Computed values

amorphous Hf67Ti23Nb10 oxide by r²SCAN+rVV10 (remark: a learned potential made the glass) => gravimetric density 7.682 g/cm³, tensile modulus 131.543 GPa, average cation coordination 6.196, bond length averaged over all bonds 2.066 Å, formation energy per atom (E_form) -3.530 eV per atom
amorphous Zr-Ba-O (cation ratio Zr:Ba = 83:17) by r²SCAN with HSE06's shift (remark: a learned potential made the glass) => calculated Tauc gap energy ET 5.172 eV, RI at 633 nm 2.083